Simulation summary

Compound, Space group, System, Method, Result
InAu2Y, -, "film, in (110) orientation,, ca. 7 Å thick, outermost gold exchanged for copper", hybrid DFT (HSE06), density of states within about 0.2 eV of the Fermi level 0.468 states/eV per atom
MnW4, I4/m, -, SevenNet-0 (machine-learned potential), shear modulus (Hill average) 43.20 GPa; Young's modulus (Hill average) 123.6 GPa; elastic constant C11 365.3 GPa; elastic constant C12 273.2 GPa; elastic constant C13 266.4 GPa; elastic constant C33 327.4 GPa
Zn4Ag3Pt, P4/mmm, "(110) surface, thickness t = 10.2 Å", hybrid DFT (HSE06), calculated band gap 0.0 eV
Ca3MgO4, P4/mmm, "S substituting for O (next to 6 Ca), 1 in 16", DFT (r2SCAN), lattice constant a 3.435 Å; lattice constant c 9.356 Å; mean distance from the doped site to its 6 nearest neighbours 2.573 Å; change in volume per atom 6.861 %
Sr3InO, Pm-3m, -, SevenNet-l3i5 (machine-learned potential), shear modulus (Hill average) 21.18 GPa; Young's modulus (Hill average) 53.50 GPa; elastic constant C11 61.99 GPa; elastic constant C12 25.44 GPa; elastic constant C44 23.37 GPa; Poisson's ratio (Hill average) 0.263
Nb5SiAs2, I4/mcm, "(101) surface, 11.4 Å film", optB88-vdW, density of states within about 0.2 eV of the Fermi level 0.620 states/eV per atom
WRh, Pmma, "(100) surface, 8.8 Å film", PET-MAD-S 1.6 (machine-learned potential), surface energy 2.8 J/m2
Cu2GeS2Se, Imm2, "(010) surface, thickness t = 5.6 Å", DFT (r2SCAN), surface energy 0.4 J/m2